Calculated properties

According to MS2, Sc2CuAg (space group #123) (remark: doubtful) has a density of states within about 0.2 eV of the Fermi level of 0.703 states/eV per atom and a mean Fermi velocity of 4.011 10⁵ m/s.
At the r²SCAN-L level, HfNiP (space group #187) shows a density of states within about 0.2 eV of the Fermi level of 0.546 states/eV per atom and a mean Fermi velocity of 4.154 10⁵ m/s.
According to DFT-PBEsol, PdAuIn4 (space group #123) has a density of states within about 0.2 eV of the Fermi level of 0.330 states/eV per atom, a Drude plasma energy (mean over directions) of 7.409 eV, a Drude plasma energy (in the basal plane) of 7.501 eV, a Drude plasma energy (along c) of 7.221 eV, a resistivity times mean free path, ρλ (mean over directions) of 10.70 10⁻¹⁶ Ω m² and a resistivity times mean free path, ρλ (in the basal plane) of 10.45 10⁻¹⁶ Ω m².
According to DFT-HSE06, TaSi2C3 (space group #156) (+2% strain along the [0001] axis, no transverse cell relaxation) has a density of states within about 0.2 eV of the Fermi level of 0.274 states/eV per atom, an energy relative to the unstrained cell of 6.478 meV/atom and a uniaxial stress, positive in tension of 8.711 GPa.
At the DFT-PBEsol level, SnP3 (space group Pmm2) (on the lattice of SnAs3) shows a density of states within about 0.2 eV of the Fermi level of 0.432 states/eV per atom.
According to DFT-HSE06, ordered Hf0.5Zr0.5VGe (space group #107) has a density of states within about 0.2 eV of the Fermi level of 0.384 states/eV per atom.
According to DFT-PBEsol, Ca2Mg3Pd (space group #166) (remark: doubtful) has a density of states within about 0.2 eV of the Fermi level of 0.551 states/eV per atom.
At the TPSS level, Zr3S4Te2 (space group #164) shows a density of states within about 0.2 eV of the Fermi level of 0.253 states/eV per atom.
At the DFT-r2SCAN level, Au3GaSb2 (space group #139) (lattice fixed to that of Au3InSb2) shows a density of states within about 0.2 eV of the Fermi level of 0.400 states/eV per atom.
At the vdW-DF-cx level, Co3PtN (space group #221) shows a density of states within about 0.2 eV of the Fermi level of 1.096 states/eV per atom, a spin polarisation near the Fermi level of -64.72 % and a largest spin moment on one atom of 1.499 μB.
According to DFT (LDA), LaCo2PbSi (space group I4mm) has a density of states within about 0.2 eV of the Fermi level of 0.799 states/eV per atom.
According to vdW-DF-cx, SrPdAu4 (space group #187) has a density of states within about 0.2 eV of the Fermi level of 0.260 states/eV per atom.
At the DFT-PBEsol level, Hf2ZrAl6 (space group #191) shows a density of states within about 0.2 eV of the Fermi level of 0.462 states/eV per atom, a shear modulus (Hill average) of 72.48 GPa, a Young's modulus (Hill average) of 179.8 GPa, an elastic constant C11 of 201.1 GPa, an elastic constant C12 of 71.92 GPa and an elastic constant C13 of 73.39 GPa.
At the DFT-r2SCAN level, Co4Ga3Ge (space group #123) (+0.5% uniaxial deformation along [110]) shows a density of states within about 0.2 eV of the Fermi level of 0.389 states/eV per atom, a spin polarisation near the Fermi level of 27.03 %, a largest spin moment on one atom of 0.778 μB, an energy relative to the unstrained cell of 0.193 meV/atom and a uniaxial stress, positive in tension of 1.020 GPa.
According to HSEsol+SOC, AgSn3 (space group P4/mmm) has a density of states within about 0.2 eV of the Fermi level of 0.418 states/eV per atom and a mean Fermi velocity of 10.14 10⁵ m/s.
According to DFT (LDA), Ba2N (space group #129) (remark: doubtful) has a density of states within about 0.2 eV of the Fermi level of 0.586 states/eV per atom.
According to DFT-PBEsol, MoNi (space group #51) has a density of states within about 0.2 eV of the Fermi level of 0.893 states/eV per atom.
According to vdW-DF3-opt2, SrAgPd2Ga (space group #119) has a density of states within about 0.2 eV of the Fermi level of 0.418 states/eV per atom.
At the DFT-HSE06 level, Sc2PC (space group R-3m) shows a density of states within about 0.2 eV of the Fermi level of 0.219 states/eV per atom, a mean Fermi velocity of 8.289 10⁵ m/s, a shear modulus (Hill average) of 65.64 GPa, a Young's modulus (Hill average) of 167.7 GPa, an elastic constant C11 of 207.1 GPa and an elastic constant C12 of 102.7 GPa.
At the DFT-PBEsol level, YC6 (space group #166) shows a density of states within about 0.2 eV of the Fermi level of 0.223 states/eV per atom.
At the TM level, Ag4Sn (space group #12) shows a density of states within about 0.2 eV of the Fermi level of 0.268 states/eV per atom.
At the HSE12 level, TiRhCuSi2 (space group #119) (lattice fixed to that of ZrRhCuSi2) shows a density of states within about 0.2 eV of the Fermi level of 0.351 states/eV per atom.
According to optB88-vdW, HfIn2Tl (space group #119) has a density of states within about 0.2 eV of the Fermi level of 0.415 states/eV per atom and a mean Fermi velocity of 6.467 10⁵ m/s.
According to WC, Nb5Cr (space group #65) has a density of states within about 0.2 eV of the Fermi level of 1.287 states/eV per atom.
At the DFT-PBEsol level, Y2Fe4Si3Ge (space group Amm2) (+2.4% biaxial strain in the (001) plane) shows a density of states within about 0.2 eV of the Fermi level of 0.795 states/eV per atom, an energy relative to the unstrained cell of 12.45 meV/atom and a mean in-plane stress, positive in tension of 5.916 GPa.
According to r²SCAN+rVV10, Zr2SbS (space group #160) has a density of states within about 0.2 eV of the Fermi level of 0.561 states/eV per atom and a mean Fermi velocity of 5.104 10⁵ m/s.
According to DFT-HSE06, VNbWC3 (space group #107) (+0.5% uniaxial deformation along [100]) has a density of states within about 0.2 eV of the Fermi level of 0.352 states/eV per atom, an energy relative to the unstrained cell of 0.456 meV/atom and a uniaxial stress, positive in tension of 2.743 GPa.
According to DFT-r2SCAN, ordered W0.5Mo0.5Co (space group #65) (lattice fixed to that of TaMoCo2) has a density of states within about 0.2 eV of the Fermi level of 0.631 states/eV per atom, a mean Fermi velocity of 4.502 10⁵ m/s, a largest spin moment on one atom of 0.000 μB, a Drude plasma energy (mean over directions) of 6.202 eV and a resistivity times mean free path, ρλ (mean over directions) of 7.915 10⁻¹⁶ Ω m².
At the r²SCAN+D3(BJ) level, BePbSb2 (space group I-42d) shows a density of states within about 0.2 eV of the Fermi level of 0.102 states/eV per atom.
According to DFT-HSE06, Pd3GeSi2 (space group #123) has a density of states within about 0.2 eV of the Fermi level of 0.308 states/eV per atom.
At the HISS level, TaPt (space group #63) shows a density of states within about 0.2 eV of the Fermi level of 0.522 states/eV per atom and a mean Fermi velocity of 4.509 10⁵ m/s.
According to N12, CaIr2SiGe (space group #107) has a density of states within about 0.2 eV of the Fermi level of 0.289 states/eV per atom.